Calculated properties

| Crystal | Space group | Case | Functional | Remark | Result |
|---|---|---|---|---|---|
| aqueous-phase scission of the tungsten–oxygen bond in WO2(OH)-OWO2OH (a molecular model for WO3) by the HF2⁻ ion | - | extra explicit H2O: 3, etchant: 1 mol/L, path: alternative to lowest found, mechanism: metal binds incoming group first | PBE0-D3(BJ)/SMD//B3LYP-D4 | this method missed its lab check; the metal has fewer neighbors than in many solids, so may react far more easily than its film; the metal may hold too few waters; ωB97M-V's barriers on metals are below measured ones; forms with a further bridge, which can be much lower, were left out | activation free energy at 25 °C (largest rise from the reactants or any earlier minimum) 52.4 kJ mol⁻¹ |
| Ga2O3 in the amorphous state | - | O atom (bonded to 3 Ga; 3.54 Å from the defect) at an O vacancy holding one H (charge -1; as H on metal; the missing O was bonded to 3 Ga; nearest metals Ga at 1.4 Å, Ga at 1.7 Å, Ga at 2.1 Å, Ga at 3.1 Å and Ga at 3.5 Å) | HSE06 on r2SCAN geometries | such values missed their lab check; a learned potential made the glass; metals trap two of the electrons | NQCC C_Q for ¹⁷O 5.44 MHz |
| zinc-blende GaAs | F-43m | Ga on As's site next to Si on As's site, charge 0, spin 1/2, about C1 symmetry, nucleus: As with 4 Ga at 2.46 to 2.48 Å, 3.82 Å from the atom with the most spin | HSE06 | sensitive to the k-mesh; the isotropic part lacks core polarization; in a test radical the isotropic part was over 25% off the all-electron value | arsenic-75 hyperfine tensor eigenvalue with the smallest absolute value 8.61 MHz; arsenic-75 hyperfine tensor eigenvalue with the middle absolute value 11.2 MHz; largest-magnitude principal value of the ⁷⁵As hyperfine tensor 54.1 MHz |
| Ti3AlC(001)/monoclinic HfO2(001)/Ti3AlC(001) | - | added Cl atom (bonded to 5 Ti at 2.31 to 2.40 Å; 0.8 Å into the electrode from the electrode's outer plane) at Cl on C's site (0.8 Å into the electrode from the electrode's outer plane) in a stack | r2SCAN | one small model of the interface; includes a wider rearrangement of the stack; the stack's own moments are left out | ground-state net Bader charge on the chlorine atom -1.20 e |
| ZrSi2 | Cmcm | free-standing 1.56 nm diameter [001] nanowire, 42 atoms per repeat, as Zr14Si28, 300 K, current along the wire | PBEsol on rescaled r2SCAN geometries | not checked against measurements; partly reconstructed from the ideal cut | G_ball 8.48 G₀; ballistic conductance per unit cross-sectional area 0.348 ×10¹⁵ S/m²; conductance per unit cross section relative to bulk in the ballistic limit 0.922; electrical conductivity normalized to the bulk value for the same constant relaxation time 0.342 |
| dissociation of adsorbed Si3H8 into adsorbed SiH3SiHSiH3 and H on the Si-terminated C54-TiSi2(111) surface precovered with 10.3 CH3/nm² | - | simulation cell of 1.36 nm² in the surface plane | harmonic transition-state theory on r2SCAN+rVV10//rev-vdW-DF2 | the same calculation in rev-vdW-DF2 missed its lab check on clean surfaces' barriers; the layer has a lower arrangement that the search missed; the surface itself rearranges; the layer rearranges into a lower form than its reference; may include a further rebuilding of the surface; the barrier may be too low, as DFT didn't follow the whole path | log10 of the unblocked reaction probability per gas-surface encounter at 300 °C (no blocking by the layer) -15.4 |
| Si0.5Ge0.5(100)-(2×1):H, one H per dimer atom, with an F areal density of 4.9 nm⁻² replacing H | - | recoil ejection of Ge from the surface, kick along the outward normal to the Ge atom, which has 2 Ge-Si and 1 Ge-Ge bonds to the surface and lies 2.62 Å below the highest atom, 1.22 nm² cell at 0 K | r2SCAN | Bader's method divides the host's own bonds unreliably | initial Bader charge of the Ge recoil atom -0.03 e; avg. Bader charge (bonded Ge neighbors, pre-kick) 0.14 e; avg. Bader charge (bonded Si neighbors, pre-kick) 0.22 e |
| thermal ALD of Ti5Si3 on Si/Ti-terminated Ti5Si3(0001) from TiCpCl3, then Si2Cl6, then H2 | - | doses: 10 Pa for 2 s then 100 Pa for 10 s then 100 Pa for 10 s, with 5 s purges | a mean-field microkinetic model on optB88-vdW//rev-vdW-DF2 (worse than guessing on published processes) | this model missed its lab check; the model has no sink for the precursor's carbon, so any that stays limits growth; some by-products' volatility is assumed; no growth of Ti5Si3, with solid TiC favoured; that may be false, as this functional puts deposition too far uphill | net growth per cycle (GPC) of Si at 200 °C 0.00 atoms/nm²; net growth per cycle (GPC) of Ti at 200 °C 0.00 atoms/nm² |
| (101) surface of α-cristobalite SiO2 with 4.9 Q³ silanols per nm² | - | reaction Si-O-H* + LaCp3 → Si-O-La(C5H5)2* + CpH (next cycle's ligand exchange; following O-H* + SiCl4 → O-SiCl3* + HCl and then O-SiCl3* + H2O → O-SiCl2(OH)* + HCl and then O-SiCl2(OH)* + H2O → O-SiCl(OH)2* + HCl and then O-SiCl(OH)2* + H2O → O-Si(OH)3* + HCl; the grafted Si is bonded to one O of the surface), periodic cell with a 1.63 nm² cross section | r2SCAN+rVV10 | - | saddle-point distance R(H···C) of the bond formed in the reaction 1.32 Å; saddle-point distance R(La···O) of the bond formed in the reaction 2.36 Å; TS bond length of the scissile O-H bond 1.33 Å; La-C distance at the transition state (a bond that the reaction breaks, shortest of 5) 2.97 Å; La-C distance at the transition state (a bond that the reaction breaks, longest of 5) 3.06 Å; lower limit for the imaginary reaction-coordinate frequency of the activated complex 965 1/cm |
| hydroxylated anatase TiO2(001), with 4.7 terminal OH per nm² | - | etch step *Ti + *OH + HF(g) → *Ti-F + H2O(g) (HF turning OH into H2O), 1.28 nm² cell | HSE06-D3(BJ)//r2SCAN+rVV10 | not checked against measurements | reactant adsorption energy before reaction (negative means binding) -0.71 eV; lowest reaction energy found among the sites, separated reactants to separated products -0.42 eV; ΔE from separated reactants to adsorbed products, prior to desorption -0.21 eV |
| amorphous In-Ga-Zn-O (In:Ga:Zn = 2:1:3) | - | Zn atom (bonded to 4 O; 3.64 Å from the defect) at interstitial H (charge -1; as a hydroxyl; nearest metals Zn at 2.4 Å, Ga at 2.4 Å, In at 2.6 Å, In at 2.8 Å and Zn at 3.0 Å) | LAK on r2SCAN geometries | such values missed their lab check; a learned potential made the glass; metals trap two of the electrons, and in HSE06 such forms are almost never as stable as charge +1; the sign means little, as η is near 1 | ⁶⁷Zn NMR quadrupolar coupling parameter C_Q -20.1 MHz |
| amorphous In-Zn mixed oxide with a molar In-to-Zn ratio of 1:5 | - | Zn atom (bonded to 4 O; 3.76 Å from the defect) at an O vacancy holding one H (charge +1; as H on metal; the missing O was bonded to 4 Zn; nearest metals Zn at 1.9 Å, Zn at 1.9 Å, Zn at 2.1 Å, Zn at 2.6 Å and Zn at 3.2 Å) | LAK on r2SCAN geometries | such values missed their lab check; a learned potential made the glass | ⁶⁷Zn NMR quadrupolar coupling parameter C_Q 10.2 MHz |
| dissociation of adsorbed SiCl4 into adsorbed SiCl3 and adsorbed Cl on the Si-terminated (011) surface of PtSi (b < a < c setting) precovered with 5.1 F per nm² | - | simulation cell of 1.58 nm² in the surface plane | rev-vdW-DF2 | the surface itself rearranges; the layer rearranges into a higher form than its reference, and a lower one may exist | breaking Cl-Si bond distance at the TS 2.17 Å; magnitude of the TS imaginary frequency with the slab atoms held fixed 88 1/cm; Bader charge on the adsorbate in the transition state (net) -0.11 e; zero-point energy contribution to the forward activation barrier -0.02 eV |
| GaP | - | complex of a phosphorus vacancy and substitutional arsenic on the phosphorus site, lowest-energy structure on the migration pathway | PBEsol | a rival form or path lies close; not checked against measurements | lowest eigenvalue of the elastic dipole tensor in charge state -1, with the Fermi level at the VBM (positive for lattice expansion) -14.5 eV; elastic dipole tensor, middle principal component, q = -1, E_F at VBM, positive if the defect expands the lattice -14.3 eV; most positive principal value of the elastic dipole tensor for charge state -1, Fermi level pinned at the VBM (positive for an expansive defect) -0.2 eV |
| aqueous-phase scission of the indium–phosphorus bond in In(OH)2(H2O)-PH2 (a molecular model for InP) by the OH⁻ ion | - | without additional explicit water molecules, etchant 1 mol L⁻¹, hydrolysis route | LC-ωPBE-D3(BJ)/SMD//B3LYP-D4 | this method missed its lab check; the change with temperature is unreliable; the metal has fewer neighbors than in many solids, so may react far more easily than its film; the metal may hold too few waters; with so few waters the barrier may be far off; ωB97M-V's barriers on metals are below measured ones | log10 of the per-bond transition state theory rate in s⁻¹ at 80 °C in 1 M etchant -2.8 |
| reactant adduct in the vapor-phase ligand-exchange step AlF3 + SiCl(CH3)3 → AlClF2 + SiF(CH3)3 | - | singlet state | PW6B95-D3(BJ)//ωB97X-D3(BJ) | not checked against measurements | ΔH(298 K) relative to separated reactants -86.9 kJ mol⁻¹ |